First-principles data

At the HSE06 level, Si on Al's site next to Ti on Al's site in wurtzite AlN (P63mc) (charge +1, spin 1/2, about C1 symmetry, nucleus: Al with 4 N at 1.86 to 1.95 Å, 3.15 Å from the atom with the most spin) (remark: the isotropic part lacks core polarization) shows a smallest-magnitude principal component of A(²⁷Al) of 7.27 MHz, an intermediate-magnitude principal value of the ²⁷Al hyperfine tensor of 7.92 MHz and a largest-magnitude principal component of A(²⁷Al) of 10.4 MHz.